AMSET without the carriers' screening of phonons (r2SCAN's bands fitted to HSE06's, with spin-orbit coupling) predicts that ordered W0.5Mo0.5Te0.5Se1.5 (Pmn2_1, no. 31) (temperature: 600, bands: hse06, carriers: electrons, doping: 19) has an AMSET thermopower at n = 10¹⁹ cm⁻³ and T = 600 K of -448 μV K⁻¹, an AMSET-calculated power factor (PF) at 600 K, maximised over electron concentration of 62.8 μW/(cm K²), a (S²σ)_max along the best-performing axis (n-type, T = 600 K, AMSET) of 75.4 μW/(cm K²), an AMSET n-type PF_best/PF_worst at 600 K and the optimal doping for the best axis of 1.7 and a maximum n-type thermoelectric figure of merit at 600 K for an assumed κL of 1.97. AMSET without the carriers' screening of phonons (r2SCAN's bands fitted to HSE06's, with spin-orbit coupling) gives ordered CdSb0.75As0.25 (P2_1, no. 4) (temperature: 600, bands: hse06, carriers: electrons, doping: 19) an AMSET thermopower at n = 10¹⁹ cm⁻³ and T = 600 K of -282 μV K⁻¹, an AMSET-calculated power factor (PF) at 600 K, maximised over electron concentration of 36.2 μW/(cm K²), a (S²σ)_max along the best-performing axis (n-type, T = 600 K, AMSET) of 39.4 μW/(cm K²), an AMSET n-type PF_best/PF_worst at 600 K and the optimal doping for the best axis of 1.2 and a maximum n-type thermoelectric figure of merit at 600 K for an assumed κL of 1.11.